Calculated properties

wurtzite cadmium sulfide in P6_3mc, point defect Ir_Cd
functional: HSE
closest iridium–sulfur distance, charge state +2: 2.25 angstrom
Ir displacement from the ideal lattice site, charge state +2: 0.09 angstrom